Task: estimate the r²SCAN, for the best-conducting or the mean polarisation result for La3SrKTe10 in I4mm.
Answer: energy of the lowest plasmon for the best-conducting or the mean polarisation 2.29 eV